DFT results

We ran PET-OMat-S+D3(BJ) (machine-learned potential) on Cl substituting for S (next to 1 Mo and 2 W) in a sheet of WMoS2Te2 (1 in 12) and found that its substitution energy is 0.52 eV.
When S substituting for C in rhombohedral graphite (C) (space group R-3m) (1 in 64) is calculated with rVV10, the substitution energy is 3.93 eV.
We ran PET-MAD-S 1.6 (machine-learned potential) on a Ca_{Mg} center in RhMgSb (space group F4̄3m, cubic) (on 1 of 8 sublattice sites) and found that its substitution energy is -0.23 eV.
We ran r2SCAN+D3(BJ) on a Sb_{Ge} center in beta-molybdenum digermanide (on 1 of 18 sublattice sites) and found that its substitution energy is 1.02 eV.
When a Hf_{Ti} center (site 4 of 5) in VTi₅C₂N₄ (space group Cm, monoclinic) (on 1 of 15 sublattice sites) is calculated with MACE-MPA-0 (machine-learned potential), the substitution energy is 0.00 eV.
We ran r2SCAN on Ge substituting for In (site 3 of 3) in La3In5 (space group Cmcm) (1 in 20) and found that its substitution energy is -0.36 eV.
We ran PET-OMat-S (machine-learned potential) on Pt substituting for Pd in Heusler TiPd2Sn (space group Fm-3m) (1 in 16) and found that its substitution energy is -0.13 eV.
When Nb substituting for Ta in TaMnGe (space group P-62m) (1 in 9) is calculated with MACE-MPA-0 (machine-learned potential), the substitution energy is -0.17 eV.